rhombohedral Al3Ga2In2P7 in No. 160, neutral V_In center (site 1 of 2), periodic cell with 42 atoms / DFT (LDA) (remark: doubtful: the moment doesn't fit the electron count, so bands are partly filled on this k-mesh) / calculated gap between the highest occupied and lowest unoccupied levels: 0.000 eV
tetragonal CrCu4Se4 in No. 121, neutral V_Cr center, relative to the pure elements, supercell of 36 atoms / DFT (r2SCAN) / energy of formation: 1.2 eV
trigonal F18Li6Si2Sn in No. 143 / hybrid DFT (HSE06) / effective mass of electrons: 1.40 m_0
Ti3Ni3GeSi2 in P-62m / MACE-MPA-0 (machine-learned potential) / single-crystal elastic constant C44: 112.8 GPa / ν_VRH: 0.294 / longitudinal wave velocity of the polycrystalline aggregate: 6.323 km s⁻¹ / polycrystalline transverse sound velocity: 3.417 km s⁻¹ / elastic-constant Debye temperature TD: 476.6 K
tetragonal HfMg2Pd9 in No. 123, Cd_Mg center, sublattice concentration 1/4 / hybrid DFT (HSE06) / ΔE_sub: 0.8 eV
scheelite-type barium molybdate(VI) in No. 88, W_Mo center, sublattice concentration 1/4 / hybrid DFT (HSE06) (remark: doubtful) / ΔE_sub: -0.7 eV
monoclinic C6HfTa5 in No. 12, Sn_Ta center (site 3 of 3), sublattice concentration 1/15 / OFR2 (remark: doubtful: it includes the strain energy of another functional's geometry) / ΔE_sub: 5.4 eV
MnC2O6 in R-3, sheet, 2 layers / DFT (LDA) / net spin moment: 0.3 μB/atom
tetragonal Ag5CaMg in No. 119 / DFT (PBEsol) / density of states N(E) averaged over approximately EF ± 0.4 eV: 0.370 states/eV per atom
trigonal NiPV6 in No. 143 / DFT (r2SCAN) / density of states N(E) averaged over approximately EF ± 0.4 eV: 1.033 states/eV per atom
monoclinic ordered Sn0.375Ge0.4375Si0.1875 in No. 6, neutral V_Ge center (site 2 of 7), relative to the pure elements, supercell of 32 atoms / DFT (LDA) (remark: doubtful: it includes the strain energy of another functional's geometry) / energy of formation: 2.2 eV
La5Ga2 in Ibam, (100) surface, 7.9 Å film / hybrid DFT (HSE06) / calculated VBM–CBM gap: 0.0 eV
monoclinic Bi3S3Se in No. 11, Cl_Se center, sublattice concentration 1/4 / DFT (PBEsol) / a: 9.087 Å / length of lattice vector b: 3.828 Å / c-axis length: 11.27 Å / average nearest-neighbor distance at the 6-coordinate dopant site: 3.112 Å / relative change in volume per atom: -0.173 %
rhombohedral BiNaRbTl in No. 160, (11-20) slab, 7.9 Å thick / DFT (LDA) (remark: doubtful: it includes the strain energy of another functional's geometry) / surface energy per unit area: 0.3 J m-2
chalcopyrite AgAlS2, Er-on-Ag substitution, on 1 of 8 sublattice sites / HSEsol (remark: doubtful) / net spin magnetisation per cell: 2.001 μB / largest single-site spin moment (m_max): 2.056 μB
tetragonal CoCu3Ti4 in No. 99 / DFT (PBEsol) / density of states N(E) averaged over approximately EF ± 0.4 eV: 0.901 states/eV per atom
monoclinic ordered Sr4Te1.5Se1.5 in No. 12 / DFT (r2SCAN) / Te–neighbour distance averaged over the 6 closest atoms: 3.274 Å / Se–neighbour distance averaged over the 6 closest atoms: 3.202 Å
trigonal Ge3TiVZr3 in No. 162, As_Ge center, sublattice concentration 1/12 / hybrid DFT (HSE06) / ΔE_sub: -0.6 eV
orthorhombic FeGa4Sr in No. 51, Si_Ga center (4-fold site), sublattice concentration 1/16 / HSE03 / density of states N(E) averaged over approximately EF ± 0.4 eV: 0.310 states/eV per atom / DOS spin polarization near EF: -16.45 % / largest single-site spin moment (m_max): 2.575 μB
orthorhombic AsCdPSi in No. 24 / HISS / harmonic average of the effective mass of holes over crystal directions: 0.268 m_0
tetragonal AgInSnTe4 in No. 82, Ga_Sn center, sublattice concentration 1/5 / DFT (r2SCAN) / ΔE_sub: 0.0 eV
orthorhombic Mo2NiW3 in No. 38, (110) slab, 7.8 Å thick / PET-OMat-S (machine-learned potential) / surface energy per unit area: 2.9 J m-2
VInGa3 in R-3m / DFT (PBEsol) / average volume per atom: 20 Å3/atom
Sc3Si5 in P1, neutral H interstitial, 32-atom cell, Si-rich / DFT (r2SCAN) / energy of formation: 0.3 eV